DFT results

formula  space group  system  method  remark  result
LiSrAlF₆  P312  -  DFT (PBE)  -  volume 13 Å³ per atom
SrCaZr₂O₆  P4/mmm  -  DFT (PBEsol)  -  formation energy -3.3 eV per atom
MoReTe₄  P6̄m2  pressure: 1 GPa  DFT (PBE)  doubtful  largest spin moment on one atom 0.612 μB
Tl₄Ga₄SSe₇  Pm  -  rev-vdW-DF2  -  volume 27 Å³ per atom
Mg₂Zn₃S₅  R3m  under biaxial strain of -1.5% in the (0001) plane  PET-MAD-S 1.6+D3(BJ) (machine-learned potential)  -  volume 20 Å³ per atom
SnSe₂  -  freestanding sheet  PBE0@PBE  -  ionization energy 6.8 eV
nitratine (NaNO₃)  R3̄c  under biaxial strain of +1.5% in the (112̄0) plane  PET-OMAD-S (machine-learned potential)  -  energy relative to the unstrained cell 0.800 meV/atom; mean in-plane stress, positive in tension 0.663 GPa
SiC  P6̄m2  -  DFT (PBEsol)  -  density of states within about 0.2 eV of the Fermi level 0.284 states/eV per atom; mean Fermi velocity 10.87 10⁵ m/s; energy relative to the P3m1 structure 1231 meV/atom
TaNbCN  P3m1  under biaxial strain of +1.2% in the (112̄0) plane  DFT (PBEsol)  -  volume 13 Å³ per atom
Ru₄Cu₃Al₃  C2/m  under biaxial strain of +3% in the (001) plane  DFT (PBEsol)  -  density of states within about 0.2 eV of the Fermi level 0.836 states/eV per atom; energy relative to the unstrained cell 12.26 meV/atom; mean in-plane stress, positive in tension 5.085 GPa
Li₂W₂O₇  P1̄  under biaxial strain of -2% in the (001) plane  GLLB-SC  doubtful  electron effective mass 3.93 electron masses
ZrTiSe4  P2/m  -2.4% biaxial strain in the (100) plane  r2SCAN+D3(BJ)  doubtful  density of states within about 0.2 eV of the Fermi level 0.126 states/eV per atom
GePb5C5Sn  Cm  +2% biaxial strain in the (001) plane  DFT (PBEsol)  -  longest distance from Ge to its first shell of neighbours 2.648 Å; strain normal to the (001) plane -0.938 %
w-BN  P6₃mc  under biaxial strain of +2.4% in the (0001) plane, other dimensions fixed  PET-OMAD-S (machine-learned potential)  -  energy relative to the unstrained cell 20.62 meV/atom; mean in-plane stress, positive in tension 22.05 GPa
V3Mn  Cmmm  -1.2% uniaxial strain along [001]  DFT (PBE)  -  density of states within about 0.2 eV of the Fermi level 0.959 states/eV per atom; energy relative to the unstrained cell 1.224 meV/atom; uniaxial stress, positive in tension -2.438 GPa
In2Os2O7  Fd-3m  on the lattice of Bi2Os2O7  SCAN  -  density of states within about 0.4 eV of the Fermi level 0.264 states/eV per atom; spin polarisation near the Fermi level -81.99 %; largest spin moment on one atom 1.571 μB